Calculated properties

Formula; Space group; Functional; Remark; Energy of mixing from Cs2InCrCl6 and Cs2InCrI6 in the Fm-3m structure [meV/atom]
CrInCs2I2Cl4; #139; PBEsol; doubtful: the cell and its end members may not have kept one structure; 25.46